Within HSE06 on r2SCAN geometries, an O atom (bonded to 3 Ga; 3.20 Å from the defect) at an O vacancy (charge 0; the missing O was bonded to 2 Ga; nearest metals Ga at 1.3 Å, Ga at 1.6 Å, Ga at 3.0 Å, Ga at 3.5 Å and Ga at 3.7 Å) in amorphous Ga2O3 (remark: such values missed their lab check; a learned potential made the glass; includes a lasting rearrangement of the glass) is found to have a quadrupole coupling C_Q of ¹⁷O of 5.68 MHz. Within LAK on r2SCAN geometries, an O atom (bonded to 1 In, 1 Ga and 2 Zn at 1.90 to 2.24 Å) in InGaZnO<sub>4</sub> in a low-density amorphous state at 5.53 g/cm³ (no defects, quench #6) (remark: such values missed their lab check; a learned potential made the glass) is found to have a quadrupole coupling C_Q of ¹⁷O of 2.62 MHz. An O atom (bonded to 3 In and 1 Zn; 3.48 Å from the defect) at an O vacancy holding one H (charge -1; as H on metal; the missing O was bonded to 2 In and 1 Ga; nearest metals Ga at 1.5 Å, In at 1.7 Å, In at 2.3 Å, Ga at 3.8 Å and In at 3.9 Å) in a-InGaZnO (In:Ga:Zn = 2:1:1) was studied in r2SCAN (remark: such values missed their lab check; a learned potential made the glass; metals trap two of the electrons, and in HSE06 such forms are almost never as stable as charge +1), where its quadrupole coupling C_Q of ¹⁷O equals -2.05 MHz and its field-gradient asymmetry η equals 0.74. Within r2SCAN, an O atom (bonded to 1 In and 3 Zn at 1.96 to 2.17 Å) in a-InGaZnO (In:Ga:Zn = 5:1:6) (no defects, quench #2) (remark: such values missed their lab check; a learned potential made the glass) is found to have a quadrupole coupling C_Q of ¹⁷O of -1.20 MHz and a field-gradient asymmetry η of 0.36. Within r2SCAN, an O atom (bonded to 1 Ga and 2 Zn; 3.58 Å from the defect) at an O vacancy holding two H (charge +2; as one H on metal and a hydroxyl; the missing O was bonded to 2 In and 1 Ga; nearest metals Ga at 1.9 Å, In at 2.1 Å, In at 2.2 Å, Ga at 3.2 Å and Ga at 3.2 Å) in a-InGaZnO (In:Ga:Zn = 1:3:2) (remark: such values missed their lab check; a learned potential made the glass) is found to have a quadrupole coupling C_Q of ¹⁷O of 5.29 MHz and a field-gradient asymmetry η of 0.02. An O atom (bonded to 3 In and 1 Zn; 3.24 Å from the defect) at interstitial H (charge -1; as H on metal; nearest metals In at 1.9 Å, In at 1.9 Å, Ga at 2.8 Å, Ga at 2.9 Å and In at 3.2 Å) in a-InGaZnO (In:Ga:Zn = 4:2:3) was studied in r2SCAN (remark: such values missed their lab check; a learned potential made the glass; usually not the lowest form at this charge), where its quadrupole coupling C_Q of ¹⁷O equals 4.22 MHz and its field-gradient asymmetry η equals 0.51. Within r2SCAN, an O atom (bonded to 1 Ga and 2 Zn; 3.74 Å from the defect) at interstitial H (charge -1; as a hydroxyl; nearest metals Zn at 2.4 Å, Ga at 2.5 Å, In at 2.6 Å, In at 2.7 Å and In at 2.8 Å) in a-InGaZnO (In:Ga:Zn = 5:1:3) (remark: such values missed their lab check; a learned potential made the glass; metals trap two of the electrons, and in HSE06 such forms are almost never as stable as charge +1) is found to have a quadrupole coupling C_Q of ¹⁷O of 5.36 MHz and a field-gradient asymmetry η of 0.65. Within r2SCAN, an O atom (bonded to 2 In and 1 Ga; 3.28 Å from the defect) at interstitial H (charge -1; as H on metal; nearest metals In at 1.8 Å, Ga at 2.7 Å, In at 2.8 Å, Ga at 2.9 Å and Ga at 3.1 Å) in amorphous InGaO_x (In/Ga = 1/1) (remark: such values missed their lab check; a learned potential made the glass; usually not the lowest form at this charge) is found to have a quadrupole coupling C_Q of ¹⁷O of 5.71 MHz and a field-gradient asymmetry η of 0.28. Within LAK on r2SCAN geometries, an O atom (bonded to 2 In and 1 Ga; 1.63 Å from the defect) at interstitial H (charge -1; as a hydroxyl; nearest metals In at 2.5 Å, Ga at 2.5 Å, In at 2.6 Å, In at 2.6 Å and In at 2.9 Å) in amorphous InGaO_x (In/Ga = 2/1) (remark: such values missed their lab check; a learned potential made the glass; it may ionize in a larger cell; metals trap two of the electrons, and in HSE06 such forms are almost never as stable as charge +1; includes a lasting rearrangement of the glass) is found to have a quadrupole coupling C_Q of ¹⁷O of 4.38 MHz. Within HSE06 on r2SCAN geometries, an O atom (bonded to 2 Ga and 1 Zn; 3.82 Å from the defect) (the higher in coupling of 2 such) at interstitial H (charge +1; as a hydroxyl; nearest metals Zn at 2.3 Å, Zn at 2.5 Å, Zn at 2.5 Å, In at 2.6 Å and Ga at 2.7 Å) in a-InGaZnO (In:Ga:Zn = 1:1:4) (remark: such values missed their lab check; a learned potential made the glass) is found to have a quadrupole coupling C_Q of ¹⁷O of 5.12 MHz. Within r2SCAN, an O atom (bonded to 2 In, 1 Ga and 1 Zn; to 1 In, 1 Ga and 1 Zn without the defect; 2.99 Å from the defect) at interstitial H (charge +1; as a hydroxyl; nearest metals In at 2.6 Å, In at 2.7 Å, In at 2.8 Å, Ga at 2.8 Å and In at 2.9 Å) in a-InGaZnO (In:Ga:Zn = 3:1:2) (remark: such values missed their lab check; a learned potential made the glass) is found to have a quadrupole coupling C_Q of ¹⁷O of -3.45 MHz and a field-gradient asymmetry η of 0.72. Within r2SCAN, an O atom (bonded to 4 In; 3.20 Å from the defect) at an O vacancy holding two H (charge +2; as one H on metal and a hydroxyl; the missing O was bonded to 4 In; nearest metals In at 2.0 Å, In at 2.1 Å, In at 2.7 Å, In at 2.8 Å and In at 3.8 Å) in amorphous form of In<sub>2</sub>O<sub>3</sub> (remark: such values missed their lab check; a learned potential made the glass) is found to have a quadrupole coupling C_Q of ¹⁷O of 2.92 MHz and a field-gradient asymmetry η of 0.37. An O atom (bonded to 3 In and 1 Ga; 3.57 Å from the defect) at an O vacancy (charge +2; the missing O was bonded to 3 In and 1 Ga; nearest metals Ga at 1.9 Å, In at 2.3 Å, In at 2.5 Å, In at 2.5 Å and In at 3.4 Å) in amorphous InGaO_x (In/Ga = 3/1) was studied in r2SCAN (remark: such values missed their lab check; a learned potential made the glass; includes a lasting rearrangement of the glass), where its quadrupole coupling C_Q of ¹⁷O equals -1.85 MHz and its field-gradient asymmetry η equals 0.54. Within HSE06 on r2SCAN geometries, an O atom (bonded to 1 In and 3 Zn; 3.72 Å from the defect) at an O vacancy (charge +2; the missing O was bonded to 1 In and 3 Zn; nearest metals Zn at 2.0 Å, Zn at 2.2 Å, In at 2.4 Å, Zn at 2.7 Å and Zn at 3.3 Å) in amorphous InZnO_x (In/Zn = 1/2) (remark: such values missed their lab check; a learned potential made the glass; includes a lasting rearrangement of the glass) is found to have a quadrupole coupling C_Q of ¹⁷O of -2.23 MHz. An O atom (bonded to 3 In and 1 Zn at 2.05 to 2.24 Å) in amorphous InZnO_x (In/Zn = 2/1) (no defects, quench #1) was studied in LAK on r2SCAN geometries (remark: such values missed their lab check; a learned potential made the glass), where its quadrupole coupling C_Q of ¹⁷O equals 2.95 MHz. Within HSE06 on r2SCAN geometries, an O atom (bonded to 1 Ga and 2 Zn; to 1 Ga and 3 Zn without the defect; 3.63 Å from the defect) at interstitial H (charge +1; as a hydroxyl; nearest metals Zn at 2.3 Å, Zn at 2.4 Å, Zn at 2.5 Å, Zn at 2.7 Å and Zn at 2.7 Å) in amorphous GaZnO_x (Ga/Zn = 1/5) (remark: such values missed their lab check; a learned potential made the glass; includes a lasting rearrangement of the glass) is found to have a quadrupole coupling C_Q of ¹⁷O of 4.30 MHz. An O atom (bonded to 1 In, 1 Ga and 2 Zn; 3.54 Å from the defect) at an O vacancy (charge +2; the missing O was bonded to 3 Ga; nearest metals Ga at 2.0 Å, Ga at 2.1 Å, Ga at 2.2 Å, Ga at 2.9 Å and Ga at 3.5 Å) in a-InGaZnO (In:Ga:Zn = 1:4:1) was studied in r2SCAN (remark: such values missed their lab check; a learned potential made the glass; includes a lasting rearrangement of the glass), where its quadrupole coupling C_Q of ¹⁷O equals -2.11 MHz and its field-gradient asymmetry η equals 0.86.